DFT results

Calculations on In and Y co-doped wurtzite AlN (12.5% and 12.5% of cation sites, respectively) (fully relaxed, single Al₃₆In₆Y₆N₄₈ SQS) with hybrid DFT (HSE06) (remark: the same calculation in r2SCAN+rVV10 missed its lab check) yield an electromechanical coupling coefficient k_t² of 9.1 %.

With r2SCAN+rVV10, we obtain for wurtzite Al0.67Sc0.33N with B on 16.7% of the cation sites ((0001) film at -2% biaxial strain, one quasi-random Al24Sc16B8N48 cell) (remark: this method missed its lab check) an electromechanical coupling coefficient k_t² of 8.4 %.

Calculations on wurtzite Al0.75Sc0.25N with O on 6.25% of the anion sites and compensating vacancies on 2.08% of the cation sites ((0001) film at +2% biaxial strain, one quasi-random Al35Sc12N45O3 cell) with DFT (LDA) (remark: the same calculation in r2SCAN+rVV10 missed its lab check) yield an electromechanical coupling coefficient k_t² of 28.2 %.

Calculations on Zn and Si co-doped wurtzite AlN (16.7% and 16.7% of cation sites, respectively) ((0001) thin film under -2% biaxial strain, one quasirandom Al₃₂Zn₈Si₈N₄₈ supercell) with r2SCAN+rVV10 (remark: this method missed its lab check) yield an electromechanical coupling coefficient k_t² of 2.1 %.

With hybrid DFT (HSE06), we obtain for wurtzite GaN containing 41.7 at.% gadolinium relative to total cations (fully relaxed, single Ga₂₈Gd₂₀N₄₈ SQS) (remark: not checked against measurements) an electromechanical coupling coefficient k_t² of 9.6 %.

With DFT-PBEsol, we obtain for wurtzite AlN containing 16.7 at.% boron relative to total cations ((0001) thin film under -2% biaxial strain, one quasirandom Al₄₀B₈N₄₈ supercell) (remark: the same calculation in r2SCAN+rVV10 missed its lab check; linear only in small strains; functionals disagree widely) an electromechanical coupling coefficient k_t² of 1.0 %.

Calculations on Zn and Si co-doped wurtzite AlN (8.33% and 8.33% of cation sites, respectively) (fully relaxed, single Al₄₀Zn₄Si₄N₄₈ SQS) with r2SCAN+rVV10 (remark: this method missed its lab check) yield an electromechanical coupling coefficient k_t² of 5.7 %.

With DFT (LDA), we obtain for Zn and Ta co-doped wurtzite AlN (25% and 12.5% of cation sites, respectively) (fully relaxed, single Al₃₀Zn₁₂Ta₆N₄₈ SQS) (remark: the same calculation in r2SCAN+rVV10 missed its lab check) an electromechanical coupling coefficient k_t² of 11.0 %.

Calculations on wurtzite AlN with Mg on 12.5% of the cation sites and Mo on 4.17% of the cation sites (stress-free, one quasi-random Al40Mg6Mo2N48 cell) with DFT (LDA) (remark: the same calculation in r2SCAN+rVV10 missed its lab check) yield an electromechanical coupling coefficient k_t² of 12.8 %.

Calculations on wurtzite GaN with Mg on 25% of the cation sites and Zr on 25% of the cation sites (stress-free, one quasi-random Ga24Mg12Zr12N48 cell) with hybrid DFT (HSE06) (remark: not checked against measurements) yield an electromechanical coupling coefficient k_t² of 23.3 %.

Calculations on wurtzite GaN with Sc on 8.33% of the cation sites ((0001) film at -1% biaxial strain, one quasi-random Ga44Sc4N48 cell) with DFT (r2SCAN) (remark: not checked against measurements) yield an electromechanical coupling coefficient k_t² of 1.6 %.

Calculations on wurtzite AlN with 50% Sc on the cation sublattice, the Sc atoms filling neighboring basal planes in turn (Al₂₄Sc₂₄N₄₈ cell at its equilibrium lattice parameters) with hybrid DFT (HSE06) (remark: the same calculation in r2SCAN+rVV10 missed its lab check) yield an electromechanical coupling coefficient k_t² of 11.5 %.